DFT results

LAK gives In₂N₅Sc₂Y [Immm, orthorhombic] (remark: doubtful: it includes the strain energy of another functional's geometry) an energy difference ΔE with respect to the Imm2 ordered configuration of 9.031 meV/atom.
LDA gives ordered PbSe₀.₇₅Te₀.₂₅ [Pmmm, orthorhombic] (remark: doubtful: it includes the strain energy of another functional's geometry) an energy difference ΔE with respect to the Imm2 ordered configuration of -4.535 meV/atom.
SevenNet-0 (machine-learned potential) predicts that RbKMg2BiSb [Pmm2] has an energy difference ΔE with respect to the Imm2 ordered configuration of -2.009 meV/atom.
HSE06 gives ordered Cs₀.₅Rb₀.₅NaSe₀.₅S₀.₅ [Amm2, orthorhombic] an energy difference ΔE with respect to the Imm2 ordered configuration of -0.912 meV/atom.
Stillinger-Weber (force field) gives Hg₃S₂Te [Cc, monoclinic] (ordered Cc structure) an energy difference ΔE with respect to the Imm2 ordered configuration of 0.680 meV/atom.
r2SCAN+D3(BJ) gives ordered WS₀.₅Se₁.₅ [Cm, monoclinic] an energy difference ΔE with respect to the Imm2 ordered configuration of -1.224 meV/atom.
HSE06 gives Ge₂SSe₂Sn [C2, monoclinic] (C2 chemical order, 50% hetero-pairs) (remark: doubtful: it includes the strain energy of another functional's geometry) an energy difference ΔE with respect to the Imm2 ordered configuration of -2.848 meV/atom.